{"compound": "CdZnTe2", "space_group": "Pna21", "system": "-3.6% uniaxial strain along [001]", "method": "r²SCAN", "lattice constant a [Å]": 7.796, "lattice constant b [Å]": 9.043, "lattice constant c [Å]": 7.080, "density [g/cm³]": 5.763, "mean distance to the nearest neighbour [Å]": 2.673, "shortest distance from Cd to its first shell of neighbours [Å]": 2.810}